Ag3Bi5I12 [R3] / DFT-r2SCAN / calculated band gap Eg 1.73 eV